* trigonal MnSrTeO6 (P312): r²SCAN+U bulk modulus K 109 GPa